tetragonal As1 Bi1 O1 Sr4 (space group I4mm, tetragonal) by r2SCAN+rVV10 -> electron effective mass 0.29 electron masses
monoclinic H2 O4 Te1 (space group Pc, monoclinic) by r2SCAN+rVV10 -> electrons per atom (filled shells, H 1s) 0.3, band centre from the valence band top (filled shells, H 1s) -6.09 eV, electrons per atom (filled shells, Te 5s) 0.7, band centre from the valence band top (filled shells, Te 5s) -10.27 eV, electrons per atom (filled shells, Te 5p) 1.3, band centre from the valence band top (filled shells, Te 5p) -5.99 eV
LaFePdSi2 (space group I-4m2) by DFT-r2SCAN -> field gradient Vzz (La) -3.28 ×10²¹ V/m², field gradient's asymmetry (La) 0.12, quadrupole coupling size (La) 16.4 MHz, highest NQR line (La) 3.50 MHz, field gradient Vzz (Fe) -3.09 ×10²¹ V/m², field gradient's asymmetry (Fe) 0.35
rhombohedral Rb3 S8 U3 Zr1 (space group R3̄m, rhombohedral) by DFT-HSE06 -> theoretical gap of one spin 3.21 eV
tetragonal Au5 Li4 (space group I4/mmm, tetragonal) by DFT-r2SCAN -> formation energy -0.48 eV per atom
Ce3Pa2PuN6 (space group C2/m) by DFT-r2SCAN -> states at the Fermi level per eV per atom of its element (Ce 5d) 0.39, states at the Fermi level per eV per atom of its element (Ce 4f) 0.99, states at the Fermi level per eV per atom of its element (Pa 6d) 0.17, states at the Fermi level per eV per atom of its element (Pa 5f) 0.61, states at the Fermi level per eV per atom of its element (Pu 6d) 0.29, states at the Fermi level per eV per atom of its element (Pu 5f) 0.91
tetragonal Mo3 Nb2 V1 (space group P4/mmm, tetragonal) by DFT-r2SCAN -> elastic constant (C11) 386 GPa, elastic constant (C12) 147 GPa, elastic constant (C13) 148 GPa, elastic constant (C33) 391 GPa, elastic constant (C44) 43.5 GPa, elastic constant (C66) 46.3 GPa
K2LiCuH4 (space group Fddd) by DFT-r2SCAN -> volume 15.9 Å³ per atom
orthorhombic ordered Ta₁.₅Nb₁.₅Ru (space group Immm, orthorhombic) by DFT-r2SCAN -> field gradient Vzz (Ru) -6.80 ×10²¹ V/m², field gradient's asymmetry (Ru) 0.01, quadrupole coupling size (Ru) 75.7 MHz, highest NQR line (Ru) 22.7 MHz
hexagonal Ba4 In6 Sr1 (space group P6̄m2, hexagonal) by DFT-r2SCAN -> magnetic moment 0.00 μB per atom
monoclinic Ba₂Ag₅CmS₆ (space group C2/m, monoclinic) by DFT-HSE06 -> theoretical band gap 2.27 eV
monoclinic As1 Na1 Rb1 S3 (space group C2/m, monoclinic) by r2SCAN+rVV10 -> electron density of states mass 0.92 m_e, effective density of conduction states at 300 K 2.2e+19 per cm³, distance to the next conduction band 1.40 eV, hole mass 2.2 m_e, hole density of states mass 6.8 m_e, effective density of valence states at 300 K 4.5e+20 per cm³